We ran PBEsol on r2SCAN geometries on dissolved Ca in TaN (P-6m2) (rich limits set by the pure elements or spontaneous vacancies, ignoring other compounds) (remark: the same calculation in r2SCAN missed its lab check; a structure wasn't relaxed in its final electronic state; this route is in doubt) and found that its Ta-rich equilibrium activation enthalpy of diffusion via V_Ta, with its most stable site as the zero of energy is 6.69 eV and its equilibrium activation energy Q for diffusion via Ta vacancies in the N-rich limit, measured from its lowest-energy site is 4.02 eV.